First-principles data

Compound & Symmetry & Theory & Threshold energy for direct absorption of 1 per micrometer [eV] & Calculated offset of the absorption onset above the band gap [eV] & Threshold energy for direct absorption of 10 per micrometer [eV] & Coefficient of direct absorption for 589 nm light [per μm] & Ideal solar cell efficiency for a 0.5 μm thick absorber with direct absorption only [%] \\
\hline
CmBr3 & #63 & r²SCAN+rVV10 shifted to the HSE06 gap & 4.21 & 0.31 & 4.63 & 0.00 & 0.0 \\